clean TiN(100) vs. amorphous Si3N4 (4.3 NH2/nm², 4.3 NH/nm²), initial uptake of bis(cyclopentadienyl)ruthenium after the inhibitor bis(dimethylamino)dimethylsilane (100 Pa; a layer with a one-molecule gap in each cell wherever it stays), gas-phase precursor at a pressure of 10 Pa by transition-state theory on r2SCAN+rVV10 (no better than guessing on published processes) (remark: this method missed its lab check on sticking probabilities; first steps on ideal surfaces, not a film's selectivity; one patch of a glass that a learned potential made; the slab has a lower form; this approach missed its lab check on selectivity; uptake on TiN(100) is rough) → lg of the uptake rate on TiN(100) relative to that on Si3N4, at 150 °C 20.6, lg of the uptake rate on TiN(100) relative to that on Si3N4, at 250 °C 16.9